DFT results

We ran r2SCAN on RaAlSi₅O₂N₇ (No. 1) and found that its energy spacing of the two uppermost valence bands is 0.58 eV.

We ran r2SCAN+rVV10 shifted to the HSE06 gap on SrNi(CN)₄·5H₂O (No. 12) and found that its 589 nm index of refraction with vibration direction nearly normal to (001) is 1.57, its nb(589 nm) is 1.72 and its principal refractive index at 589 nm (6° from a) is 1.73.

When CsAg₂CuS₂ (No. 12) is calculated with r2SCAN+rVV10, the density of states effective mass for electrons is 0.64 m₀, the conduction band effective density of states Nc at 300 K is 1.3e+19 per cm³, the CB1–CB2 separation is 1.26 eV, the effective mass of a hole (m*h) is 0.76 m₀, the mh* (DOS) is 0.84 m₀ and the Nv at 300 K is 1.9e+19 per cm³.

We ran r2SCAN on MnNi₂PdN (No. 123) and found that its R at λ = 450 nm is 45 %, its R at λ = 550 nm is 48 %, its R at λ = 633 nm is 54 % and its R at λ = 650 nm is 56 %.